When WB6O12 (space group R-3) is calculated with DFT-r2SCAN, the average volume per atom is 13.2 Å³ per atom. We ran DFT-r2SCAN on tetragonal FeMo17Si36 (space group P4/mmm, no. 123) and found that its site magnetic moment (max.) is 1.92 μB, its μ_0M_s is 0.00 T, its magnitude of the spin polarization at the Fermi level is 0.00 % and its E(lowest non-FM order) − E(FM) is -16 meV per magnetic atom. When the (105) facet of tetragonal BeSrF4 (space group I41/a, no. 88) is calculated with DFT-r2SCAN, the γ_surf is 0.64 J/m2. When the (001) surface of HfZrPd (space group P4/nmm) (slab: large) is calculated with DFT-r2SCAN, the r²SCAN adsorption energy of H is -0.28 eV.